Calculated properties

| Crystal | Symmetry | System | Method | Remark | Result | measured |
|---|---|---|---|---|---|---|
| K4Ba4Hg4Bi3Sb | P-43m, cubic | - | GGA-PBEsol | - | harmonic average of the effective mass of holes over crystal directions 0.269 m_e; VRH shear modulus G 14.90 GPa; aggregate Young's modulus Y (VRH) 37.25 GPa; maximum zone-centre vibrational frequency of the computational cell 129.3 1/cm; mixing enthalpy with respect to F-43m KBaHgBi and F-43m KBaHgSb 0.066 meV atom⁻¹; isotropic Poisson ratio (VRH) 0.250 | - |
| β-Ta2N | - | (10-11) facet, 6.7-Å-thick slab | HSE | - | calculated bandgap 0.00 eV | bulk Ta2N (hexagonal, P63/mmc): band gap 0 eV (metallic, no gap) |
| PbVAsO6 | P312, trigonal | (11-20) facet, 5.0-Å-thick slab | HISS+SOC | - | calculated lowest direct bandgap 4.629 eV | - |
| Pt2Co3Ni2Al7 | P2/m, monoclinic | - | HSE12 | - | electronic DOS in a window of about ±0.4 eV centered on the Fermi energy 0.156 states/eV per atom; degree of spin polarisation around EF 16.56 %; largest single-site spin moment (m_max) 1.581 μ_B | - |
| ordered CdS0.5Se0.5 | Pmm2, orthorhombic | neutral vacant Cd site (Vac_{Cd}) (next to 4 Se), simulation box of 24 atoms | GGA-PBEsol | - | mean radial shift ⟨Δr⟩ of the defect's first neighbours (negative if inward) -0.253 Å; maximum host-atom displacement Δr_max 0.318 Å | - |
| Ni4Zn | R-3m | (10-11) surface, 4.3 Å film | r²SCAN | - | surface energy γ 2.10 J/m² | - |
| MgZn5S5Se | P3m1, trigonal | neutral vacant Zn site (Vac_{Zn}) (site 5 of 5), 36-atom supercell, elemental reference states | r2SCAN+D3(BJ)-ATM | - | E_form 4.73 eV | - |
| La4YAu5 | P4/mmm | - | HSE | - | calculated bandgap 0.00 eV | - |
| Mo3MnGa2C2 | P3m1, trigonal | - | r²SCAN | - | heat of formation -0.17 eV atom⁻¹ | - |
| AgCd2AlSe4 | I-42m, tetragonal | (100) facet, 12.0-Å-thick slab | HSE | - | nearest-neighbor distance averaged over all atoms 2.460 Å; height difference between the highest and lowest nuclei in the film 12.42 Å; minimum atomic pair distance r_min 2.330 Å | - |
| V5Se4 | I4/m, tetragonal | (110) facet, 19.5-Å-thick slab | LDA | doubtful: it includes the strain energy of another functional's geometry | surface energy γ 0.78 J/m² | - |
| V2MnPd8 | C2/m, monoclinic | (100) facet, 13.2-Å-thick slab | HSE | - | calculated bandgap 0.00 eV | - |
| Ge2Mg2S3Te | Cm, monoclinic | - | GGA-PBEsol | - | strong-absorption onset (α = 10 μm⁻¹) 1.604 eV; reflectance (589 nm) 51.63 %; n at 589 nm 4.854; imaginary part of the refractive index at 589 nm 2.424; n at 193 nm 1.647; imaginary part of the refractive index at 193 nm 2.118 | - |
| CoPt2Pd | R-3m, rhombohedral | (11-20) facet, 5.4-Å-thick slab | HSE | - | electron work function 5.03 eV | - |
| Sc6BiSe3 | P2_1/m, monoclinic | (010) facet, 3.8-Å-thick slab | GGA-PBEsol | - | electronic DOS in a window of about ±0.2 eV centered on the Fermi energy 1.491 states/eV per atom | - |
| In3Sn5 | Pmmm, orthorhombic | neutral vacant Sn site (Vac_{Sn}) (site 2 of 4), simulation box of 32 atoms | rev-vdW-DF2 | - | electronic DOS in a window of about ±0.4 eV centered on the Fermi energy 0.532 states/eV per atom | - |
| Bi2Sb4SeTe8 | Cm, monoclinic | 2D slab, 1 ML | rev-vdW-DF2 | - | calculated bandgap 0.75 eV | - |
| Eu2RuH6 | Fm-3m, cubic | (110) facet, 7.8-Å-thick slab | GGA-PBEsol | - | largest single-site spin moment (m_max) 6.740 μ_B | - |
| Ti3Se | P1, triclinic | - | GGA-PBEsol | doubtful: it relaxed to a cell whose proportions differ from the given one's by over 8% | electronic DOS in a window of about ±0.4 eV centered on the Fermi energy 0.869 states/eV per atom | - |
| ordered PtSe1.2Te0.8 | P3m1, trigonal | S substitutional on Se (S_{Se}) (site 4 of 6), site fraction 1/18 | r2SCAN+D3(BJ) | - | substitution energy 0.04 eV | - |
| SrRhSn | P4/nmm, tetragonal | neutral B in an interstitial position (B_{i}), 24-atom supercell, elemental reference states | HSE | doubtful: it includes the strain energy of another functional's geometry | E_form 1.05 eV | - |
| Cs2Cu2SSe | Amm2 | neutral Cu-on-S antisite, 36-atom cell, from the pure elements | r²SCAN | - | E_form 4.96 eV | - |
| NbCo4Al5 | P4/mmm | - | r²SCAN | - | heat of formation -0.51 eV atom⁻¹ | - |
| Ca2Pd2In3 | - | slab model of the (110) surface, ≈8-Å-thick layer, indices in the ordered crystal's lattice basis | r²SCAN | - | electron work function 3.17 eV | - |
| RbCl2F | P4/mmm, tetragonal | neutral Li in an interstitial position (Li_{i}), 32-atom supercell, elemental reference states | r²SCAN | - | E_form -2.97 eV | - |
| Hf2Ta2CN3 | P-3m1, trigonal | vanadium substitutional on Ta, site fraction 1/8 | GGA-PBEsol | - | electronic DOS in a window of about ±0.4 eV centered on the Fermi energy 0.328 states/eV per atom | - |
| Sb2SSeTe | C2/m, monoclinic | 2D slab, 2-layer stack | r2SCAN+D3(BJ) | - | electron affinity 4.62 eV | - |
| YCuAs2 | I4/mmm | (100) surface, 3.9 Å film | GGA-PBEsol | - | electron work function 4.27 eV | - |
| SrRh2Ga2 | Fddd, orthorhombic | (010) facet, 10.5-Å-thick slab | GGA-PBEsol | - | surface energy γ 1.47 J/m² | - |
| ZrSnO4 | I-4m2, tetragonal | (100) facet, 9.9-Å-thick slab | LDA | - | electron affinity 4.34 eV | - |
| YScCTe | P63mc | (11-20) surface, 9.2 Å film | GGA-PBEsol | - | ionization potential 4.14 eV | - |
| SrZnO2 | R-3m | (11-20) surface, 3.8 Å film | vdW-DF-cx | - | ionization potential 4.67 eV | - |